Q: What does TASK give for near-interface oxygen vacancy in a-Al$_2$O$_3$/a-InGa$_3$Zn$_2$O$_8$ (z = 1.6 Å into a-InGa$_3$Zn$_2$O$_8$ (z = 0 at interface 2), bonding neighbors: 1 Ga, 2 Zn) (remark: one site in one model; shallow levels aren't counted; includes a wider rearrangement of the stack; a lower structure may be missing)?
A: The stable charge state q at E$_F$ = E$_V$ (amorphous InGa$_3$Zn$_2$O$_8$) is 2 e and the q at E$_F$ = E$_{CBM}$ of amorphous InGa$_3$Zn$_2$O$_8$ is 0.00 e.

Q: What does HISS give for V_O with added H near the a-HfO$_2$/a-InGa$_3$Zn$_2$O$_8$ interface (z = 0.7 Å into amorphous InGa$_3$Zn$_2$O$_8$, with z = 0 at interface 1) (remark: one site in one model; shallow levels aren't counted; the passivant doesn't stay bonded at the defect; its depth differs with its charge)?
A: The stable charge state q at E$_F$ = E$_V$ (amorphous InGa$_3$Zn$_2$O$_8$) is 3 e and the q at E$_F$ = E$_{CBM}$ of amorphous InGa$_3$Zn$_2$O$_8$ is 1 e.